DFT results

Task: estimate the r2SCANh result for Mo₂Si₂O₇ (space group No. 12).
Answer: net magnetic moment 0.00 μB/atom